Computed values

## 4H-carborundum, P replacing Si complexed with F in an interstitial position (P_Si–F_i), 4H polytype, charge +1, spin 1/2, on the quasi-cubic site of Si, about C1 symmetry, nucleus: Si with 4 C at 1.86 to 1.90 Å, 1.9 Å from the atom with the most spin
DD-PBE0 on HSE06 geometries results
remark: this charge is never the stable one; the isotropic part lacks core polarization
Si-29 contact hyperfine constant: 10.7 MHz
A_dip(²⁹Si) (A∥ = A_iso + 2A_dip): 0.61 MHz

## diamond cubic Si in Fd-3m, Ga on Si's site next to Se on Si's site, charge 0, spin 1/2, about C3v symmetry, nucleus: Si with 4 Si at 2.35 to 2.36 Å, 3.86 Å from the atom with the most spin, mean of 3 alike
r²SCAN on HSE06 geometries results
remark: probably depends on the cell's size; the isotropic part lacks core polarization
Si-29 contact hyperfine constant: -10.9 MHz
A_dip(²⁹Si) (A∥ = A_iso + 2A_dip): -0.77 MHz